According to TASK, O vacancy near the amorphous La₂O₃/amorphous SiO₂ interface (4.9 Å into the amorphous La2O3 from interface 1, at a site bonded to 4 La) (remark: one site in one model; includes a wider rearrangement of the stack; not converged with the cell's size; a lower structure may be missing; the same calculation in HSE06 missed its lab check) has a (+2/+1) charge transition level above the a-La₂O₃ VBM of 3.50 eV.